LaPdCuAl₅ (Imm2)
functional: DFT-r2SCAN
interband ε2 (0.5 eV): 45
interband ε2 (0.75 eV): 27
interband ε2 (1 eV): 26
interband ε2 (1.25 eV): 24
interband ε2 (1.5 eV): 28
interband ε2 (2 eV): 30

Ta₃Al₃B (Fd-3m)
functional: DFT-r2SCAN
interband ε2 (3 eV): 19
interband ε2 (5 eV): 11